Simulation summary

crystal	case	theory	remark	ground-state multiplicity
gaseous CoCl3⁺	rearranged, cation of: cobalt trichloride	ωB97M-V//ωB97X-D3(BJ)	-	4
gaseous CrOCl3⁻	anion of: trichlorooxochromium	ωB97M-V//ωB97X-D3(BJ)	-	3
gaseous RhBr⁺	cation of: rhodium monobromide	ωB97M-V//ωB97X-D3(BJ)	-	4
gaseous Ga(OMe)2⁺	cation of: dimethoxogallium	ωB97M-V//ωB97X-D3(BJ)	-	1
gaseous Ga(OH2)	name: aquagallium	ωB97M-V//ωB97X-D3(BJ)	-	2
gaseous Rh(OMe)⁺	rearranged, cation of: methoxorhodium	ωB97M-V//ωB97X-D3(BJ)	-	2
gaseous RuF(CO)⁻	anion of: carbonylfluororuthenium	ωB97M-V//ωB97X-D3(BJ)	-	3
gaseous RuOF4⁻	anion of: tetrafluorooxoruthenium	ωB97M-V//ωB97X-D3(BJ)	a ground state's spin is unsure	2